Simulation summary

When Pb2STe in R-3m (R-3m order with 38% unlike pairs) is calculated with PET-OMAD-S (machine-learned potential), the energy difference ΔE with respect to the R-3m arrangement having 25% dissimilar-atom pairs is -1.084 meV/atom.
When PtSSe in R3m (R3m order with 12% unlike pairs) is calculated with rev-vdW-DF2, the energy difference ΔE with respect to the R-3m arrangement having 25% dissimilar-atom pairs is 3.500 meV/atom.